DFT results

r²SCAN run on Na2Mn3S4 [I-42m, no. 121] finished: bipolar energy splitting = 0.30 eV
r2SCAN+U+rVV10 run on rutile MnF2 [P42/mnm] finished: bipolar energy splitting = 0.00 eV
r2SCAN+U+rVV10 run on Mn2F5 [P-1, no. 2] finished: bipolar energy splitting = 0.00 eV
r2SCAN+U run on inverse spinel CoFe2O4 [Imma, no. 74] finished: bipolar energy splitting = 0.00 eV
r2SCAN+U run on La2CoMnO6 [P21/c] finished: bipolar energy splitting = 0.00 eV
r2SCAN+U+rVV10 run on Mn12F23 [P1, no. 1] finished: bipolar energy splitting = 0.00 eV
r2SCAN+U run on CoFe3Al2O8 [P2221] finished: bipolar energy splitting = 0.62 eV
r2SCAN+U run on spinel MnCr2O4 finished: bipolar energy splitting = 0.09 eV